Computed values

HSE predicts that substitutional hafnium on the zirconium site in Zr2PdAl3 (space group R-3m) (on 1 of 8 sublattice sites) has an electronic density of states near the Fermi level (within about 0.4 eV) of 0.631 states/eV per atom.

SOGGA predicts that Mg4Au3As (space group R-3m) has an electronic density of states near the Fermi level (within about 0.4 eV) of 0.278 states/eV per atom.

GGA-PBEsol gives the neutral indium vacancy (11-fold site) in MgIn8Bi6 (space group R-3) (periodic cell with 30 atoms) an electronic density of states near the Fermi level (within about 0.4 eV) of 0.405 states/eV per atom.

vdW-DF3-opt2 gives a (100)-oriented slab of RbCaSb (around 11 Å in thickness) an ionization potential (IP) of 3.52 eV.

GGA-PBEsol predicts that substitutional lead on the indium site in ordered In0.25Al0.75P (space group P-4m2) (on 1 of 4 sublattice sites) has a substitutional energy of 1.62 eV.

HISS gives the NH4At(1 1 0) surface (space group P-43m) (thickness t = 6.2 Å) an ionization potential (IP) of 5.81 eV.

HSE gives the neutral selenium vacancy (site 3 of 4) in MgPbSn4Se6 (space group P2/m) (periodic cell with 24 atoms) a calculated occupied-unoccupied gap of 0.193 eV.

r²SCAN gives substitutional aluminum on the copper site in chalcopyrite CuBSe2 (space group I-42d) (on 1 of 10 sublattice sites) a length of lattice vector a of 5.358 Å, a c-axis length of 9.535 Å, a ⟨dNN⟩ (dopant site, 4-fold coordination) of 2.445 Å and a relative variation of the volume per atom of 1.239 %.

HISS predicts that Sc15Mo3N16F2 (space group P1) (pair in the far arrangement) has an electronic density of states near the Fermi level (within about 0.4 eV) of 0.186 states/eV per atom.

LDA gives ordered TlBr0.6I0.4 (space group C2/m) a calculated largest spacing between adjacent energy levels near the Fermi level of 1.832 eV and a calculated occupied-unoccupied gap of 1.832 eV.

GGA-PBEsol predicts that a neutral hydrogen interstitial defect in CaLa2Bi9 (space group P4/mmm) (24 atoms per supercell, pure elements as reference) has a formation energy E_f of 0.83 eV.

GGA-PBEsol predicts that the neutral niobium vacancy (5-fold site) in BaNb5O8 (space group P4/m) (28 atoms per supercell, pure elements as reference) has a formation energy E_f of 3.65 eV.

r2SCAN+SOC gives the Pt7Ag5(1 0 0) surface (space group P2/m) (thickness t = 17.8 Å) a WF of 5.18 eV.

PET-OMat-S (machine-learned potential) gives Ni6Co5Pt (space group Pm) a vt (polycrystal) of 3.027 km/s and a Debye characteristic temperature from elastic data of 447.8 K.

r2SCAN+rVV10+SOC predicts that the Zr5Zn(1 1 0) surface (space group P4/mmm) (thickness t = 4.5 Å) has an electronic density of states near the Fermi level (within about 0.2 eV) of 1.183 states/eV per atom.

GGA-PBEsol gives substitutional tin on the nickel site in nickel monoboride (space group Cmcm) (on 1 of 12 sublattice sites) a substitutional energy of 5.28 eV.